{"compound": "mono-F-terminated Si(100)-(2×1) (one F bonded to each dimer atom)", "system": "etch step (*Ge)2SiF2 + HF(g) → (*Ge)SiF3 + *GeH (HF breaking the Si-Ge back bond; once the site has reacted with 1 F2; Ge in place of three of the site's Si neighbours), 1.18 nm² cell", "method": "r2SCAN+rVV10", "ZPE correction to E_a (from the adsorbed state) [eV]": -0.11, "ΔZPE of the transition state relative to the separated reactants [eV]": -0.04, "zero-point energy contribution to the adsorption energy prior to reaction [eV]": 0.06, "ZPE correction to the reaction energy (separated reactants → product) [eV]": 0.03}